Relaxed structures from a DFT study of Ni substituting for Si at the Σ5 (310)[001] symmetric tilt grain boundary in fluorite CoSi2

They can include metastable forms and reference structures, such as a clean host or a free molecule. Learned potentials proposed many of the starting structures, and made any amorphous part.

A slab (58 Co and 116 Si atoms, net moment 0.6 μB), relaxed in r2SCAN with the first 30 atoms held:
174
Lattice="10.6311 0 0 0 8.4046 0 0 0 37.41" pbc="T T F"
Co 8.067 4.074 16.045
Si 1.344 8.139 16.164
Si 9.346 8.125 16.172
Si 1.404 2.187 16.713
Si 9.239 2.201 16.705
Co 5.44 6.574 16.734
Si 6.723 2.365 16.77
Si 3.931 2.54 16.78
Co 0.066 6.302 16.896
Co 10.599 3.744 17.556
Si 6.369 4.648 17.812
Co 4.032 4.795 17.834
Si 8.862 5.316 17.937
Co 2.718 0.79 18.036
Si 1.79 5.16 17.973
Si 3.649 7.077 18.015
Si 7.239 7.159 17.986
Co 8.003 0.861 18.071
Si 0.05 6.97 18.975
Si 9.291 2.719 19.149
Si 6.713 2.516 19.182
Si 1.285 2.681 19.154
Si 3.923 2.696 19.159
Co 5.461 6.512 19.225
Co 7.825 4.416 19.842
Si 6.624 0.042 19.986
Si 4.031 0.055 19.976
Si 9.226 0.244 19.969
Si 1.411 0.268 19.961
Co 2.617 4.339 19.97
Si 10.623 1.451 6.503
Co 5.286 1.533 6.809
Si 9.371 5.75 6.824
Si 1.226 5.724 6.863
Si 3.936 5.681 6.882
Co 2.613 4.084 7.546
Co 7.977 4.1 7.561
Si 1.392 8.198 7.587
Si 9.22 8.179 7.566
Si 3.965 8.306 7.597
Si 6.633 8.349 7.655
Co 5.323 6.604 8.299
Si 1.3 2.383 8.418
Si 3.967 2.435 8.4
Si 6.642 2.421 8.401
Si 9.283 2.43 8.398
Co -0.001 6.637 8.54
Si 3.978 4.898 9.249
Si 6.645 4.932 9.205
Si 9.268 4.924 9.246
Co 2.662 0.712 9.266
Co 7.988 0.727 9.275
Si 1.341 4.91 9.271
Co 5.307 3.253 10.104
Co 10.616 3.251 10.078
Si 4.024 7.426 10.056
Si 6.632 7.428 10.065
Si 1.348 7.46 10.143
Si 9.289 7.467 10.154
Si 1.318 1.562 10.931
Si 3.993 1.557 10.922
Si 6.641 1.575 10.929
Si 9.314 1.562 10.945
Co 2.695 5.77 10.935
Co 7.941 5.765 10.937
Si 1.345 4.071 11.759
Si 3.99 4.077 11.796
Si 6.628 4.087 11.775
Si 9.277 4.071 11.752
Co 0.015 8.284 11.821
Co 5.32 8.269 11.762
Co 2.665 2.381 12.606
Co 7.961 2.402 12.621
Si 1.354 6.593 12.634
Si 9.293 6.6 12.62
Si 3.992 6.599 12.668
Si 6.652 6.604 12.656
Si 9.287 0.722 13.434
Co 10.615 4.896 13.413
Si 1.37 0.692 13.461
Si 4.013 0.725 13.472
Si 6.625 0.729 13.464
Co 5.309 4.905 13.506
Si 1.277 3.176 14.248
Si 9.322 3.198 14.279
Si 3.927 3.255 14.292
Si 6.682 3.259 14.304
Co 8.011 7.484 14.347
Co 2.679 7.458 14.373
Si 6.72 5.722 15.085
Si 9.32 5.747 15.105
Si 1.323 5.762 15.054
Co 10.624 1.396 15.156
Co 5.31 1.635 15.222
Si 3.959 5.67 15.24
Si 6.65 8.33 15.946
Co 2.46 4.046 15.96
Si 4.025 8.332 15.982
Co 5.301 1.79 20.723
Co 10.597 1.86 20.809
Si 1.346 6.004 20.824
Si 9.247 6.013 20.795
Si 3.964 5.979 20.883
Si 6.664 6.013 21.017
Si 9.233 3.545 21.613
Co 2.642 7.723 21.64
Si 1.32 3.528 21.66
Si 3.97 3.488 21.673
Si 6.599 3.499 21.657
Co 7.992 7.736 21.688
Si 1.306 0.996 22.501
Si 3.964 1.007 22.485
Si 6.612 0.993 22.497
Si 9.315 1.006 22.522
Co 10.591 5.203 22.451
Co 5.283 5.159 22.583
Co 2.633 2.674 23.337
Co 7.951 2.688 23.311
Si 1.308 6.873 23.337
Si 3.935 6.861 23.36
Si 6.629 6.878 23.372
Si 9.31 6.889 23.367
Co 0.023 0.153 24.207
Co 5.255 0.161 24.168
Si 6.622 4.336 24.231
Si 1.299 4.374 24.167
Si 3.926 4.352 24.234
Si 9.308 4.35 24.171
Si 3.932 1.837 25.044
Si 6.593 1.846 24.979
Si 1.324 1.852 25.048
Si 9.327 1.865 24.976
Co 7.993 6.016 25.036
Co 2.584 6.055 25.075
Si 6.61 7.678 25.786
Co 5.251 3.504 25.925
Co 0.022 3.556 25.898
Si 9.332 7.699 25.883
Si 3.905 7.761 25.855
Si 1.31 7.781 25.966
Co 7.961 0.961 26.57
Si 3.885 5.164 26.739
Si 6.657 5.163 26.679
Si 9.31 5.226 26.738
Co 2.62 1.087 26.816
Si 1.318 5.237 26.817
Si 9.236 2.662 27.413
Si 6.652 2.651 27.5
Co 5.253 6.837 27.463
Si 1.222 2.7 27.675
Si 4.028 2.694 27.666
Co 0 6.954 27.68
Si 6.619 0.114 28.136
Si 4.045 0.242 28.335
Si 9.175 0.167 28.436
Co 7.977 4.317 28.355
Si 1.253 0.344 28.628
Co 2.63 4.343 28.634
Si 6.546 5.977 29.093
Si 3.995 6.093 29.207
Si 9.227 6.108 29.215
Co 10.22 2.005 29.293
Si 1.447 6.239 29.269
Co 5.691 1.72 29.42
Si 7.969 2.415 29.914
Si 0.816 3.81 29.927
Si 4.321 3.554 30.01
Co 7.506 7.831 30.047
Co 2.932 7.85 30.065
Co 6.517 4.094 30.38
Co 9.291 4.2 30.456
Si 5.299 8.184 30.685
Si 3.684 1.446 30.883
Si 7.791 5.819 31.184

A slab (58 Co, 1 Ni and 115 Si atoms, net moment 1.8 μB), relaxed in r2SCAN with the first 30 atoms held:
174
Lattice="10.6311 0 0 0 8.4046 0 0 0 37.41" pbc="T T F"
Co 8.067 4.074 16.045
Si 1.344 8.139 16.164
Si 9.346 8.125 16.172
Si 1.404 2.187 16.713
Si 9.239 2.201 16.705
Co 5.44 6.574 16.734
Si 6.723 2.365 16.77
Si 3.931 2.54 16.78
Co 0.066 6.302 16.896
Co 10.599 3.744 17.556
Si 6.369 4.648 17.812
Co 4.032 4.795 17.834
Si 8.862 5.316 17.937
Co 2.718 0.79 18.036
Si 1.79 5.16 17.973
Si 3.649 7.077 18.015
Si 7.239 7.159 17.986
Co 8.003 0.861 18.071
Si 0.05 6.97 18.975
Si 9.291 2.719 19.149
Si 6.713 2.516 19.182
Si 1.285 2.681 19.154
Si 3.923 2.696 19.159
Co 5.461 6.512 19.225
Co 7.825 4.416 19.842
Si 6.624 0.042 19.986
Si 4.031 0.055 19.976
Si 9.226 0.244 19.969
Si 1.411 0.268 19.961
Co 2.617 4.339 19.97
Co 5.282 1.544 6.804
Si 9.379 5.786 6.828
Ni 10.622 1.445 6.903
Si 3.962 5.665 6.871
Si 1.228 5.762 6.87
Co 2.608 4.091 7.523
Co 7.977 4.128 7.56
Si 1.377 8.177 7.586
Si 9.255 8.172 7.557
Si 3.958 8.307 7.59
Si 6.638 8.36 7.65
Co 5.33 6.611 8.286
Si 1.342 2.413 8.427
Si 3.967 2.436 8.402
Si 6.641 2.433 8.399
Si 9.248 2.473 8.407
Co 0.005 6.595 8.602
Si 3.984 4.902 9.237
Si 6.64 4.939 9.204
Co 2.673 0.707 9.277
Co 7.984 0.732 9.277
Si 1.358 4.894 9.277
Si 9.256 4.917 9.26
Co 10.62 3.248 10.096
Co 5.306 3.263 10.105
Si 4.034 7.424 10.055
Si 6.632 7.432 10.06
Si 1.376 7.458 10.144
Si 9.266 7.469 10.15
Si 1.325 1.563 10.932
Si 4 1.56 10.926
Si 6.639 1.579 10.93
Si 9.309 1.566 10.946
Co 2.712 5.766 10.932
Co 7.929 5.767 10.94
Si 1.356 4.074 11.766
Si 3.994 4.073 11.805
Si 6.626 4.085 11.784
Si 9.27 4.072 11.759
Co 0.015 8.282 11.792
Co 5.324 8.27 11.761
Co 2.666 2.377 12.607
Co 7.961 2.399 12.622
Si 1.36 6.592 12.63
Si 9.291 6.601 12.619
Si 3.996 6.6 12.672
Si 6.651 6.606 12.664
Si 9.294 0.718 13.429
Co 10.617 4.896 13.409
Si 1.364 0.688 13.456
Si 4.013 0.722 13.474
Si 6.628 0.728 13.466
Co 5.309 4.905 13.515
Si 1.278 3.172 14.249
Si 9.322 3.197 14.279
Si 3.928 3.252 14.295
Si 6.682 3.257 14.307
Co 2.675 7.456 14.374
Co 8.017 7.483 14.35
Si 6.725 5.724 15.088
Si 9.324 5.742 15.105
Si 1.32 5.76 15.054
Co 10.624 1.393 15.154
Co 5.31 1.632 15.223
Si 3.955 5.673 15.244
Si 6.651 8.329 15.947
Co 2.46 4.046 15.96
Si 4.023 8.331 15.982
Co 5.304 1.787 20.725
Co 10.595 1.866 20.807
Si 1.344 6.004 20.831
Si 9.252 6.011 20.798
Si 3.96 5.982 20.881
Si 6.672 6.018 21.014
Si 9.229 3.546 21.624
Co 2.646 7.728 21.644
Si 1.321 3.53 21.664
Si 3.978 3.489 21.664
Si 6.601 3.497 21.658
Co 7.99 7.737 21.681
Si 1.309 1.005 22.491
Si 3.985 0.998 22.503
Si 6.614 0.993 22.511
Si 9.291 1.024 22.508
Co 10.588 5.203 22.468
Co 5.29 5.163 22.566
Co 2.65 2.677 23.328
Co 7.937 2.69 23.322
Si 1.319 6.87 23.339
Si 3.961 6.874 23.354
Si 6.623 6.886 23.379
Si 9.28 6.878 23.367
Co 5.294 0.155 24.202
Co 10.616 0.16 24.159
Si 3.959 4.335 24.221
Si 6.621 4.341 24.232
Si 1.303 4.363 24.171
Si 9.282 4.357 24.179
Si 1.31 1.843 24.989
Si 9.273 1.843 25.01
Si 3.982 1.857 25.027
Si 6.615 1.854 25.036
Co 7.934 6.032 25.048
Co 2.648 6.025 25.055
Si 1.357 7.763 25.808
Si 9.239 7.758 25.817
Co 5.295 3.548 25.937
Co 10.622 3.508 25.879
Si 3.974 7.72 25.892
Si 6.587 7.699 25.916
Co 2.644 1.032 26.689
Co 7.925 0.999 26.708
Si 1.308 5.205 26.722
Si 9.295 5.205 26.677
Si 3.903 5.183 26.776
Si 6.67 5.194 26.771
Co 10.626 6.972 27.404
Si 9.303 2.638 27.535
Si 1.286 2.66 27.563
Si 3.955 2.695 27.564
Si 6.65 2.716 27.613
Co 5.243 6.834 27.667
Si 1.266 0.211 28.345
Si 6.637 0.119 28.397
Si 3.932 0.202 28.386
Si 9.239 0.173 28.42
Co 8.121 4.363 28.448
Co 2.523 4.35 28.565
Si 9.394 6.152 29.03
Si 1.229 6.143 29.167
Co 5.304 1.801 29.271
Co 10.579 1.846 29.299
Si 6.543 5.894 29.251
Si 3.79 6.161 29.255
Si 4.199 3.629 29.944
Co 10.582 4.327 30.049
Co 2.517 7.827 30.05
Si 8.759 2.903 30.14
Co 7.922 7.539 30.076
Si 1.772 2.872 30.152
Co 6.561 3.639 30.223
Si 6.992 1.158 30.643
Si 3.636 1.241 30.692
Si 8.254 5.232 30.915
